{"formula": "ordered CdSnP0.5As1.5", "sg": "#5", "xc": "PBEsol", "formation energy [eV/atom]": -0.08}
{"formula": "In3Se4", "sg": "R-3m", "case": "Al substituting for In (3-fold site), 1 in 12", "xc": "rVV10", "substitution energy [eV]": -0.45}
{"formula": "Zr2N2O", "sg": "I4/mmm", "case": "(101) surface, 7.5 Å film", "xc": "GAM", "ionization potential [eV]": 4.89}
{"formula": "Mo2WNi3P3", "sg": "Amm2", "xc": "MACE-MPA-0 (machine-learned potential)", "formation energy [eV/atom]": -0.52}
{"formula": "VPt2SSe5", "sg": "#8", "xc": "rVV10", "remark": "without LO-TO splitting", "highest zone-center phonon [cm-1]": 387}
{"formula": "α-quartz SiO2", "sg": "#154", "case": "Au-on-Si substitution (Au_Si), 16.7% Au doping", "xc": "r2SCAN", "theoretical widest gap near the Fermi level [eV]": 2.608, "theoretical gap between filled and empty levels [eV]": 0.300, "experiment": "undoped SiO2 (quartz, P3121): band gap 9.0 eV (approximate)"}
{"formula": "TiIr2Ga (100) surface", "sg": "#139", "case": "thickness t = 8.1 Å", "xc": "WC", "remark": "doubtful: it includes the strain energy of another functional's geometry", "surface energy [J/m2]": 2.62}
{"formula": "CaHSBr (11-20) surface", "sg": "#186", "case": "thickness t = 10.8 Å", "xc": "HSE06", "theoretical smallest direct gap [eV]": 5.080}